layered hexagonal (held flat) AlN with Mg on 16.7% of the cation sites and Si on 16.7% of the cation sites, clamped to the wurtzite phase's (0001) plane at +1% biaxial strain, one quasi-random Al32Mg8Si8N48 cell / r²SCAN+rVV10 (remark: not checked against measurements) / unit-cell dimension a: 3.147 angstrom / c-axis lattice constant: 4.373 angstrom
layered hexagonal (held flat) BeO with Mg on 4.17% of the cation sites, stress-free, one quasi-random Be46Mg2O48 cell / r²SCAN+rVV10 (remark: not checked against measurements) / unit-cell dimension a: 2.714 angstrom / c-axis lattice constant: 5.075 angstrom
layered hexagonal AlN alloyed with Mg and W (25% and 8.33% of the cation sublattice, respectively), flat layers imposed, stress-free, one quasi-random Al32Mg12W4N48 cell / r²SCAN+rVV10 (remark: not checked against measurements) / unit-cell dimension a: 3.394 angstrom / c-axis lattice constant: 4.204 angstrom
layered hexagonal AlN alloyed with Mg and Zr (8.33% and 8.33% of the cation sublattice, respectively), flat layers imposed, clamped to the wurtzite phase's (0001) plane at +3% biaxial strain, one quasi-random Al40Mg4Zr4N48 cell / r²SCAN (remark: not checked against measurements) / unit-cell dimension a: 3.273 angstrom / c-axis lattice constant: 4.350 angstrom
co-substituted layered hexagonal AlN (no buckling allowed) with Zn at a cation fraction of 4.17% and O at an anion fraction of 4.17%, stress-free, one quasi-random Al46Zn2N46O2 cell / DFT-LDA (remark: not checked against measurements) / unit-cell dimension a: 3.280 angstrom / c-axis lattice constant: 4.120 angstrom
BaTiO3 perovskite with 2 In on Ti sites and 1 oxygen vacancy per 8 f.u., lowest arrangement found, stress-free, space group P1, pseudocubic axes a ≤ b ≤ c / DFT-LDA (remark: not checked against measurements) / length of lattice vector a: 4.001 angstrom / cell length b: 4.002 angstrom / c lattice parameter: 4.028 angstrom / formula-unit volume: 64.49 Å3 / average cation–anion–cation bond angle between linked octahedra: 172.4 deg / max. cell-angle deviation from 90°: 0.2 deg
B3-type ZnO:Sn with cation-site occupancies of 2.08% Sn and 2.08% compensating vacancies, stress-free, one quasi-random Zn46SnO48 cell / r²SCAN (remark: not checked against measurements) / unit-cell dimension a: 4.563 angstrom
layered hexagonal GaN alloyed with Sr and Si (8.33% and 8.33% of the cation sublattice, respectively), flat layers imposed, stress-free, one quasi-random Ga40Sr4Si4N48 cell / GGA-PBEsol (remark: not checked against measurements) / unit-cell dimension a: 3.394 angstrom / c-axis lattice constant: 4.633 angstrom
layered hexagonal AlN alloyed with Be and Ti (16.7% and 16.7% of the cation sublattice, respectively), flat layers imposed, stress-free, one quasi-random Al32Be8Ti8N48 cell / DFT-LDA (remark: not checked against measurements) / unit-cell dimension a: 3.245 angstrom / c-axis lattice constant: 4.152 angstrom
cubic rocksalt (B1) ZnO doped with yttrium on 4.17% of the cation sites, charge-balanced by vacancies on 2.08% of the cation sites, stress-free, one quasi-random Zn45Y2O48 cell / r²SCAN+rVV10 (remark: not checked against measurements) / unit-cell dimension a: 4.280 angstrom
BaZrO3 perovskite with 2 Na on Ba sites and 1 oxygen vacancy per 8 f.u., lowest arrangement found, stress-free, space group Pmm2, pseudocubic axes a ≤ b ≤ c / DFT-LDA (remark: not checked against measurements; its symmetry isn't settled) / length of lattice vector a: 4.119 angstrom / cell length b: 4.120 angstrom / c lattice parameter: 4.157 angstrom / formula-unit volume: 70.55 Å3 / average cation–anion–cation bond angle between linked octahedra: 170.9 deg
SrZrO3 perovskite with 2 Y on Zr sites and 1 oxygen vacancy per 8 f.u., lowest arrangement found, stress-free, space group Pm, pseudocubic axes a ≤ b ≤ c / r²SCAN+rVV10 (remark: not checked against measurements) / length of lattice vector a: 4.111 angstrom / cell length b: 4.140 angstrom / c lattice parameter: 4.150 angstrom / formula-unit volume: 70.61 Å3 / average cation–anion–cation bond angle between linked octahedra: 153.8 deg / max. cell-angle deviation from 90°: 0.6 deg
wurtzite GaN alloyed with Fe at 4.17% of the cation sites, stress-free, one quasi-random Ga46Fe2N48 cell / r²SCAN (remark: not checked against measurements) / unit-cell dimension a: 3.186 angstrom / c-axis lattice constant: 5.187 angstrom
B3-type ZnO:Al with cation-site occupancies of 4.17% Al and 2.08% compensating vacancies, stress-free, one quasi-random Zn45Al2O48 cell / r²SCAN+rVV10 / unit-cell dimension a: 4.528 angstrom
TiO2 (titanium dioxide) [I4_1/amd], anatase structure / r²SCAN / length of lattice vector a: 3.777 angstrom / c lattice constant: 9.583 angstrom
rutile-type TiO2 with 1 Bi and 1 Ta substituted on the Ti sublattice per 16-formula-unit cell, lowest arrangement found, stress-free, space group P1, the ideal rutile cell's axes a ≤ b / r²SCAN+rVV10 (remark: not checked against measurements; the rutile cell can't hold a distortion that may lower it) / length of lattice vector a: 4.635 angstrom / cell length b: 4.635 angstrom / c lattice parameter: 3.004 angstrom / formula-unit volume: 32.27 Å3 / max. cell-angle deviation from 90°: 0.5 deg